Task: estimate the r²SCAN+rVV10 result for a WCo₂Al(110) slab in No. 123 (film thickness 7.6 Å).
Answer: surface energy 3.37 J/m2

Q: What does HSE06 give for the (100) surface of Pt5Sn in C2/m (16.7 Å film)?
A: The work function is 5.03 eV.

Task: estimate the r2SCAN result for As_S (site 2 of 3) in wurtz-stannite Ag₂CdGeS₄ (site fraction 1/16).
Answer: net spin moment of the cell 1 μB and largest spin moment on one atom 0.293 μB

Task: estimate the r²SCAN+rVV10 result for K2FeGeTe4 in I-42m.
Answer: largest spin moment on one atom 3.513 μB

Q: What does HSE06 give for neutral V_Ti in MgLu₂TiO₆ in No. 14 (periodic cell with 40 atoms)?
A: The computed widest gap near the Fermi level is 2.917 eV, the computed gap between filled and empty levels is 1.341 eV, the net spin moment of the cell is 4 μB and the largest spin moment on one atom is 0.749 μB.

Task: estimate the vdW-DF-C09 result for neutral Oᵢ in Ru₅CuAl₆ in No. 71 (24-atom cell, chemical potentials of the pure elements) (remark: doubtful: it includes the strain energy of another functional's geometry).
Answer: formation energy -0.82 eV

Task: estimate the r2SCAN result for neutral Zr_Hf (site 2 of 3) in ordered Hf₁.₅Zr₀.₅CSn in No. 156 (periodic cell with 32 atoms).
Answer: density of states within about 0.4 eV of the Fermi level 0.347 states/eV per atom

Task: estimate the r2SCAN result for a Zr₄GaSnC₂(112̄0) slab in No. 187 (film thickness 5.0 Å).
Answer: mean distance to the nearest neighbour 2.344 Å, distance between the film's outermost nuclei 3.249 Å and shortest distance between two atoms 2.146 Å

Q: What does r²SCAN+D3(BJ) give for neutral In_Ga (next to 1 In and 3 S) in ordered In₀.₇₅Ga₀.₂₅Se₀.₅S₀.₅ in No. 6 (32-atom cell, chemical potentials of the pure elements)?
A: The formation energy is -0.09 eV.

Task: estimate the HSE06 result for Hg_Au (4-fold site) in Ba₂PdAu₃Zn₄ in No. 115 (site fraction 1/12) (remark: doubtful: it includes the strain energy of another functional's geometry).
Answer: substitution energy 0.60 eV

Task: estimate the PET-MAD-S 1.6 (machine-learned potential) result for Cd_Pd (next to 7 Ga, 1 Hf and 6 Pd) in HfPd₃Ga₂ in No. 164 (site fraction 1/18).
Answer: substitution energy 1.13 eV

Task: estimate the r2SCAN result for neutral V_In (site 3 of 6) in In₆AlAs₂Sb₅ in No. 8 (periodic cell with 42 atoms).
Answer: mean outward shift of the defect site's first shell of neighbours -0.448 Å and largest shift of a host atom 0.469 Å

Q: What does HSE12s give for neutral Mn_Pd (site 3 of 5) in MnPd₁₄Ga in No. 123 (periodic cell with 32 atoms)?
A: The density of states within about 0.4 eV of the Fermi level is 0.454 states/eV per atom, the spin polarisation near the Fermi level is -43.71 %, the net spin moment of the cell is 19.99 μB and the largest spin moment on one atom is 4.578 μB.

Q: What does HSE12 give for I substituting for At in Fr2ThAt6 in Fm-3m (1 in 24)?
A: The computed widest gap near the Fermi level is 3.779 eV and the computed gap between filled and empty levels is 3.779 eV.

Q: What does r2SCAN give for Sn substituting for P (site 2 of 2) in In5P3As2 in C2/m (1 in 9)?
A: The density of states within about 0.4 eV of the Fermi level is 0.442 states/eV per atom.

Q: What does PBEsol give for an YFe₄Ge₂(100) slab in No. 136 (film thickness 10.7 Å)?
A: The mean distance to the nearest neighbour is 2.380 Å, the distance between the film's outermost nuclei is 10.40 Å and the shortest distance between two atoms is 2.232 Å.

Q: What does HSEsol+SOC give for a RbMgSb(100) slab in No. 129 (film thickness 21.8 Å)?
A: The ionization energy is 3.62 eV.

Task: estimate the r²SCAN+D4+SOC result for the (110) surface of BaPo in Fm-3m (10.0 Å film).
Answer: electron affinity 2.33 eV

Q: What does rVV10 give for an atomically thin sheet of InSiTe₃ in No. 12 (thickness of 2 layers)?
A: The ionization energy is 5.32 eV.

Task: estimate the optPBE-vdW result for an atomically thin sheet of VSCl in No. 12 (1-layer).
Answer: ionization energy 5.52 eV

Q: What does MN12-SX give for rhombohedral LaCuO₃?
A: The computed band gap is 0.00 eV.

Task: estimate the OFR2 result for Cd₃Al₂GaAs₃Se₃ in No. 8.
Answer: formation energy -0.56 eV/atom

Task: estimate the HSE06 result for Si_In (site 1 of 2) in CuZn₃InS₅ in No. 1 (site fraction 1/4).
Answer: computed widest gap near the Fermi level 1.367 eV, computed gap between filled and empty levels 0.558 eV, net spin moment of the cell 1 μB and largest spin moment on one atom 0.239 μB

Q: What does r²SCAN+D3(BJ) give for an ordered Hf₀.₅Zr₀.₅N(100) slab in No. 59 (film thickness 14.1 Å)?
A: The surface energy is 3.04 J/m2.